At the vdW-DF2 level, the BCl3 adsorption complex on clean Nb(110) (0.81 intact molecules per nm²) (remark: at best metastable, as a reacted form is lower in r2SCAN+rVV10) shows a shortest bond from adsorbate Cl to surface Nb of 2.66 Å. According to PBE0-D3(BJ) on r2SCAN+rVV10 geometries, one Kr atom in amorphous HfAl2O5 (at one cell's bottleneck, in a ring of 1 Al, 4 Hf and 5 O atoms, centred 1.61 Å from the nearest atom of the undisturbed glass, closest contact Kr to Al 2.43 Å) (remark: not checked against measurements; a learned potential made the glass; bonds of the glass change; a lower path may be missing) has a barrier to permeation (highest point of the easiest path through the glass, relative to the free gas) of 7.54 eV and a barrier to diffusion (highest point of the easiest path through the glass, relative to the lowest site) of 5.90 eV. According to ωB97M-V/SMD//B3LYP-D4, Ti-O bond breaking by F⁻(aq) in TiO2 modeled as a TiF3-OTi(OH)3 cluster (explicit solvation by 3 further H2O, 1 mol dm⁻³ etchant, mechanism in which the metal first coordinates the new ligand) (remark: this method missed its lab check; includes the metal's uptake of water; the metal may hold too few waters; forms with a further bridge, which can be much lower, were left out) has an electronic energy of the reactant complex relative to the separated reactants of -129.8 kJ/mol, an electronic energy of the first transition state relative to the separated reactants (Ti-F forms and H transfer) of -96.8 kJ/mol and an electronic energy of the second intermediate relative to the separated reactants (with the bond whole and a new group other than water on the metal) of -149.0 kJ/mol. At the ωB97M-V/SMD//B3LYP-D4 level, the aqueous cleavage of the Si-Si bond of SiH(NH2)2-SiH3 (a cluster model of silicon-rich nitride) by HF (3 extra explicit H2O, [etchant] = 1 M, associative pathway) (remark: this method missed its lab check; probably overstates the barrier, as another protonated group would leave first) shows a Gibbs energy barrier at 25 °C (largest rise from the reactants or any minimum reached first) of 60.6 kJ/mol, a log10 of the Eyring rate per bond in s⁻¹ (25 °C, 1 mol/L of etchant) of 2.2 and a log10 of the second-order Eyring rate constant per bond in L mol⁻¹ s⁻¹ (25 °C, dilute limit) of 9.8. At the RPBE//r2SCAN+rVV10 level, the reaction O(surface) + 2 HBr(g) → 2 Br(surface) + H2O(g) on tetragonal SrTiO3(001) with SrO termination, initially bare, after exchange of 0.8 O/nm², each for 2 Br (surface unit cell of 1.21 nm²) (remark: not checked against measurements) shows a mean reaction energy (from zero up to this coverage) of -3.57 eV. At the B2GP-PLYP-D3(BJ)//ωB97X-D3(BJ) level, the gas-phase dissociative electron attachment e⁻ + Mg(SiMe3)Cl → Mg(SiMe3)⁻ + Cl (remark: not checked against measurements) shows a thermochemical threshold energy at 0 K of 3.97 eV. According to r2SCAN+rVV10, a P atom (bonded to 3 Co of the surface) of reacted PCl3 (split into P (on Co) and 3 × Cl (on Co)) on pristine cobalt (0001) substrate (1.19 nm⁻² coverage) (remark: other products may be lower) has a shortest bond length P-Co (to the surface) of 2.17 Å, a longest bond length P-Co (to the surface) of 2.25 Å and a height above the adsorbate-free surface's top heavy atom of 1.7 Å. According to DFT (r2SCAN), an In atom (bonded to 5 O; to 6 O without the defect; 2.72 Å from the defect) at two interstitial H from a split H2 (charge 0; as one H on metal and a hydroxyl; the metals nearest to either H are In at 1.8 Å, Ga at 2.6 Å, In at 2.7 Å, In at 2.7 Å and In at 2.8 Å) in amorphous In-Ga-O with In:Ga = 2:1 (remark: such values missed their lab check, which had only other elements; a learned potential made the glass) has a quadrupole coupling C_Q of ¹¹⁵In of -322 MHz and a field-gradient asymmetry η of 0.14. At the r2SCAN molecular dynamics level, the recoil ejection of H from the surface of α-cristobalite SiO2(101) slab with F coverage 4.9 nm⁻² and 0.6 nm⁻² of additional HF (T = 0 K, cell area A = 1.63 nm², E_recoil = 6.58 eV, outward and ⊥ surface, outermost H bound to 1 surface O, single trajectory) shows a force pulling the H back (at 1.6 fs) of 5.50 eV/Å, a force pulling the H back (at 3.65 fs) of 4.54 eV/Å, a force pulling the H back (at 6.97 fs) of 1.37 eV/Å, a force pulling the H back (at 11.71 fs) of 0.44 eV/Å and a force pulling the H back (at 17.71 fs) of 0.10 eV/Å. At the RPBE on rescaled r2SCAN geometries level, cleavage through a sheet of P on Mo sites in the (100) plane of molybdenum (space group Im-3m) (Γ_P = 2.52 nm⁻² (1 per 4 primitive 2D cells), cell charge q = 0, cleaved between atomic planes spaced by 1.58 Å) (remark: the same calculation in r2SCAN missed its lab check; may be of another magnetic state) shows a change in the relaxed work of separation per P atom (its segregation energy from the crystal to the new surface, negative if it embrittles) of -2.05 eV and a relative change in the relaxed work of separation (from the pure crystal's) of -13.7 %. According to HISS, C on Si's site near the interface of nitrided SiO2 on the polar faces of 4H-SiC (1.1 Å into the 4H-SiC from interface 2, the C face, (000-1), of 4H-SiC against nitrided SiO2, at a site bonded to 2 C + 2 N) (remark: one site in one model; the same calculation in HSE06 missed its lab check) has an effective correlation energy U (charge -2) of 1.67 eV. According to PBEsol on HSE06 geometries, the complex formed by a substitutional silicon impurity at the arsenic site and a gallium vacancy defect in cubic gallium(III) arsenide (charge -1, spin 1/2, about Cs symmetry, nucleus: Ga with 4 As at 2.45 to 2.47 Å, 2.46 Å from the atom with the most spin) (remark: this charge is never the stable one; not a gapped ground state in this method; the isotropic part lacks core polarization) has an isotropic ⁶⁹Ga hyperfine coupling a of -14.4 MHz and an axial ⁶⁹Ga hyperfine coupling b (A∥ = a + 2b) of 1.58 MHz. According to ωB97X-D3(BJ), the formation of Mo(SiF3)F4 from MoF5 and SiF2 via gas-phase insertion has a Mo-F distance (broken bond, in the product) of 3.46 Å, a Mo-F Mayer bond order (broken bond, in the product) of 0.00, a Mo-Si distance (new bond in the product) of 2.51 Å, a Mo-Si Mayer bond order (new bond in the product) of 0.95, a Si-F distance (new bond in the product) of 1.57 Å and a Si-F Mayer bond order (new bond in the product) of 1.21. According to ωB97M-V//ωB97X-D3(BJ), the gas-phase dissociative ionization e⁻ + V(NMe2) → V + NMe2⁺ (rearranged) + 2 e⁻ (remark: not checked against measurements; a ground state's spin is unsure) has a thermochemical threshold energy at 0 K of 8.54 eV. According to hybrid DFT (HSE06), Mn on Hf's site in HfZrO4 (space group Pc) (polar orthorhombic phase, Hf and Zr in alternate (001) planes, charge +1, spin 2, about C1 symmetry, nucleus: Zr with 7 O at 2.02 to 2.33 Å, 3.28 Å from the atom with the most spin) (remark: hardly checked against measurements for such a metal; a state with opposed spins is lower; the ground state is unsure; the isotropic part lacks core polarization) has an axial ⁹¹Zr hyperfine coupling b (A∥ = a + 2b) of -0.42 MHz. At the B3LYP-D4/C-PCM with no outer waters level, [Sb(C10H13N2O8)](aq) (roughly square pyramidal, singlet, ligand bound by 2 amine N and 3 carboxyl O, protonated at carboxyl O; ligand, in any protonation state: ethylenediaminetetraacetate) shows a highest harmonic wavenumber of 3686 cm-1. According to PBEsol at r2SCAN's lattice, the complex formed by a substitutional magnesium impurity at the silicon site and a substitutional phosphorus impurity at the carbon site in 4H-carborundum (4H phase, +2 charge state, C_3v configuration) (remark: the ground state's spin is unsure) has a mean distance from Mg to 3 C neighbours (for the defect's Mg) of 2.077 Å. At the hybrid DFT (HSE06) level, a gallium vacancy near the interface of HfO2 with the (110) surface of GaAs (3.3 Å into the GaAs from interface 2, the lower (110) face of GaAs against HfO2, at a site bonded to 4 As, Fermi level at the VBM of GaAs, against α-Ga) (remark: one site in one model; includes a wider rearrangement of the stack; not converged with the cell's size; a hybrid's energy for a metal is a doubtful reference; not checked against measurements) shows a formation energy (charge +2) of 3.03 eV. According to LAK on r2SCAN geometries, an O atom (bonded to 4 In; 3.32 Å from the defect) at two interstitial H from a split H2 (charge 0; as one H on metal and a hydroxyl; the metals nearest to either H are In at 1.9 Å, In at 2.1 Å, In at 2.6 Å, In at 2.6 Å and In at 3.1 Å) in amorphous In2O3 (remark: such values missed their lab check; a learned potential made the glass; includes a lasting rearrangement of the glass; the sign means little, as η is near 1) has a quadrupole coupling C_Q of ¹⁷O of 1.69 MHz. At the harmonic transition-state theory on r2SCAN+rVV10//rev-vdW-DF2 level, Al(Me-amd)(C2H5)2* dissociation into Al(Me-amd)(C2H5)* and C2H5* on Al/Sc-terminated Al3Sc(111) (Me-amd: N,N'-dimethylacetamidinate) (remark: the same calculation in rev-vdW-DF2 missed its lab check on barriers) shows a log10 of the reaction probability per collision from the gas (300 °C) of -0.5. At the r2SCAN on HSE06 geometries level, the complex formed by a substitutional magnesium impurity at the boron site and a substitutional magnesium impurity at the boron site in zinc-blende boron nitride (charge 0, spin 1, about C2v symmetry, nucleus: N with 3 B at 1.50 to 1.51 Å and 1 Mg at 1.81 Å, 3.05 Å from the atom with the most spin, mean of 4 alike) (remark: probably depends on the cell's size) shows a quadrupole coupling eQVzz/h of ¹⁴N of -2.73 MHz and a net spin on the atom (in its Voronoi cell) of 0.071 electrons. According to rev-vdW-DF2, an ordered monolayer of the amine C8H19N (R-NH2 → RNH2*, R = octyl) on pristine (111) facet of Au (3.92 molecules per square nanometre, with 2 in the computational cell) (remark: not checked against measurements; without the herringbone reconstruction) has a work function of the uncoated surface of 5.50 eV. At the HISS level, platinum in an interstitial position in alpha-aluminium oxide (space group R-3c) (μ_tot(q = +2) = 0 μB, μ_tot(q = +1) = 1 μB) (remark: such barriers missed their lab check, and real ones can be far lower) shows a Marcus capture barrier (electron capture at charge +2) of 0.97 eV, a classical capture barrier from the configuration-coordinate curves (hole capture at charge +1) of 1.13 eV and a Marcus capture barrier (hole capture at charge +1) of 0.71 eV. At the binary-encounter-Bethe (BEB) theory on G0W0 levels//ωB97X-D3(BJ) level, gaseous CaS (name: calcium monosulfide) (remark: this method missed its lab check) shows a peak total electron-impact ionization cross section of 14.0 Å².